DFT results

With DFT-r2SCAN, we obtain for TaFe4 [I4/m] a mean atomic volume of 12.8 Å³/atom.
With r2SCAN+U, we obtain for trigonal PuLaRbCl₆ [P3̄1c] a shortest La–Cl bond length of 2.81 Å, a shortest Pu–Cl bond length of 2.87 Å and a shortest Rb–Cl bond length of 3.32 Å.
With r2SCAN + SOC, we obtain for monoclinic C₁₄H₈Br₂ [C2/c] a band gap Eg including spin-orbit coupling (r2SCAN) of 2.95 eV.
With r2SCAN+rVV10, we obtain for monoclinic Bi₅Mg₇ [C2/m] a reflectance at a wavelength of 450 nm of 49 %, a reflectance at a wavelength of 550 nm of 43 %, a reflectance at a wavelength of 633 nm of 39 % and a reflectance at a wavelength of 650 nm of 39 %.
With r2SCAN+rVV10, we obtain for orthorhombic Sn₂SbSe₃ [Immm] a reflectance at a wavelength of 450 nm of 70 %, a reflectance at a wavelength of 550 nm of 71 %, a reflectance at a wavelength of 633 nm of 65 % and a reflectance at a wavelength of 650 nm of 64 %.
With DFT-r2SCAN, we obtain for monoclinic CaSiN₂ [P2₁/c] a VB1–VB2 splitting of 0.00 eV.
Calculations on tetragonal BaTe₂ [I4/mcm] with GW (G0W0 from r2SCAN) yield a theoretical lowest direct bandgap of 2.36 eV, a Z(VBM) of 0.77, a quasiparticle weight at the conduction band minimum of 0.78, a theoretical band gap with SOC of 1.52 eV and a theoretical direct gap Eg,dir with spin-orbit coupling included of 2.28 eV.
Calculations on C10H15Cl2N3Zn [P-1] with r2SCAN+rVV10 yield a shortest N–H bond length of 1.02 Å, a shortest H–C bond length of 1.08 Å, a shortest N–C bond length of 1.27 Å, a shortest N–Zn bond length of 2.09 Å and a shortest Zn–Cl bond length of 2.27 Å.